First-principles data

formula; functional; remark; theoretical band gap including tail states [eV]
melt-quenched amorphous Si29.9Sc4.1O66; HSE06; a learned potential made the glass; 6.256
amorphous Al65Si35 oxide; HSE06; a learned potential made the glass; 5.549
melt-quenched amorphous Si29.2Ta4.3Y2.1O48.3N16.1; HSE06; a learned potential made the glass; 3.664
amorphous Al60Si40 oxynitride with 35% N; r2SCAN; a learned potential made the glass; 3.357
melt-quenched amorphous Si16.5La11.7Y4.4Al4O63.3; HSE06; a learned potential made the glass; 5.703
amorphous Si59Sc24Ta12Sr5 oxynitride with 8% N; r2SCAN; a learned potential made the glass; 3.230
melt-quenched amorphous Si20.5Y15.4O64.1; HSE06; a learned potential made the glass; 5.753
melt-quenched amorphous Si22.2Sr10.1Mg6.6O61.1; r2SCAN; a learned potential made the glass; 4.378
amorphous Mg54Si46 oxynitride with 39% N; r2SCAN; a learned potential made the glass; 3.003
melt-quenched amorphous Si27Al7.6O65.4; HSE06; a learned potential made the glass; 6.301
melt-quenched amorphous Al16.6Si16.2Ti3.2O63.9; r2SCAN; a learned potential made the glass; 3.032
melt-quenched amorphous Si17.1Al12.9Y8O54.5N7.4; HSE06; a learned potential made the glass; 4.760
Si–Al–O–N glass (23.1 at.% Si, 13.6 at.% Al, 57 at.% O and 6.3 at.% N); HSE06; a learned potential made the glass; 5.159
melt-quenched amorphous Si27.6La8.8Al1.9O42.6N19.1; HSE06; a learned potential made the glass; 4.528
amorphous Si70La30 oxide; HSE06; a learned potential made the glass; 5.968
melt-quenched amorphous Si21.1Y16.6O52.3N10; HSE06; a learned potential made the glass; 5.006
melt-quenched amorphous Si26.1Y13.5O36.2N24.2; r2SCAN; a learned potential made the glass; 3.666
melt-quenched amorphous Si28.5Al5.8O65.7; HSE06; a learned potential made the glass; 6.050